According to MACE-MPA-0+D3(BJ) (machine-learned potential), a (010)-oriented surface of Ga<sub>6</sub>P<sub>5</sub>Sb (Cm) (5.9 Å film) has a surface energy γ of 1.0 J m⁻². At the HISS level, a (100)-oriented surface of BeZnS<sub>2</sub> (Pna2<sub>1</sub>) (6.2 Å film) shows a calculated E<sub>gap</sub> of 4.8 eV. According to PET-OMAD-S (machine-learned potential), ordered Ta<sub>1.25</sub>Nb<sub>0.75</sub>N<sub>3</sub> (Pm) has a Debye temperature derived from elastic moduli of 581.5 K. According to r2SCAN, V<sub>Au</sub><sup>0</sup> in ZrNiAuAl (P-6m2) (32-atom cell) has a density of states within about 0.4 eV of the Fermi energy of 0.492 states/eV per atom. According to PBEsol+DMFT, Zr<sub>Ta</sub> (site 1 of 2) in Ta<sub>3</sub>V<sub>2</sub>CN<sub>4</sub> (P-6m2) (1 in 12) has a maximum PM-phase persistent d-shell moment of 0.237 μ_B and an instantaneous d-shell moment (maximum over sites) of 1.732 μ_B. According to r2SCAN, Ir<sub>Co</sub> in Heusler NbCo<sub>2</sub>Al (Fm-3m) (1 in 16) has a density of states within about 0.4 eV of the Fermi energy of 0.223 states/eV per atom, a spin polarization near E<sub>F</sub> of 94.08 %, a total spin magnetic moment of the cell of 16 μ_B and a largest on-site spin moment of 1.281 μ_B. At the rev-vdW-DF2 level, WO2 (Fddd) shows a density of states within about 0.4 eV of the Fermi energy of 0.294 states/eV per atom. According to r2SCAN, V<sub>O</sub><sup>0</sup> (site 3 of 3) in a sheet of MnTeMoO<sub>6</sub> (36-atom cell) has a total spin magnetic moment of the cell of 20 μ_B and a largest on-site spin moment of 4.353 μ_B.